Computed values

Compound & Space group & Functional & Remark & Average electron effective mass [m_e] \\
\hline
Cu2CdSiSTe2Se & Cm & optB86b-vdW & - & 0.09 \\
hexagonal Al$_{3}$AsSb$_{2}$ & P6$_{3}$mc & HSE06 hybrid DFT & - & 0.14 \\
hexagonal NaGaGe & P6$_{3}$/mmc & r2SCAN meta-GGA & - & 0.40 \\
trigonal ordered Mg$_{1.5}$Hg$_{0.5}$PbS$_{3}$ & P3m1 & DFT (PBEsol) & - & 0.26 \\
orthorhombic PNO$_{2}$F$_{6}$ & Cmmm & rVV10 & doubtful & 6.06 \\
trigonal NaRhS$_{2}$ & P$\bar{3}$m1 & DFT (PBEsol) & - & 0.35 \\
rhombohedral Sb$_{2}$S$_{2}$Se & R$\bar{3}$m & r2SCAN+D3(BJ) & - & 0.20 \\
triclinic NbIO$_{4}$F$_{2}$ & P1 & r2SCAN+D3(BJ) & - & 1.23 \\
rhombohedral La$_{2}$Sc$_{2}$InN$_{5}$ & R3m & r2SCAN meta-GGA & - & 0.48 \\
rhombohedral CsBa$_{2}$O$_{6}$At & R$\bar{3}$ & BEEF-vdW & - & 0.80 \\
monoclinic Sr$_{2}$ZnO$_{2}$Br$_{2}$ & C2/m & r2SCAN meta-GGA & - & 0.38 \\
monoclinic Sn$_{3}$Si$_{6}$C & Cm & HSE06 hybrid DFT & - & 0.26 \\